Simulation summary

r2SCAN, against HSE06's band edges gives the H interstitial in MgSb<sub>2</sub>As<sub>2</sub> in P4<sub>1</sub>2<sub>1</sub>2 an acceptor level of interstitial hydrogen above the valence-band maximum of 0.94 eV.
r2SCAN, against HSE06's band edges gives the H interstitial in silver selenate in Fd-3m an acceptor level of interstitial hydrogen above the valence-band maximum of 2.02 eV.
r2SCAN+rVV10, against HSE06's band edges gives the H interstitial in Na<sub>2</sub>SnSe<sub>2</sub> in Pnma an acceptor level of interstitial hydrogen above the valence-band maximum of 0.75 eV and a depth of the deepest CTL from the closest band edge of 0.75 eV.